First-principles data

According to r2SCAN meta-GGA, a (100)-oriented film of Sr2CoPtO6 (thickness ≈ 8 Å) (remark: doubtful) has an electron work function of 5.47 eV.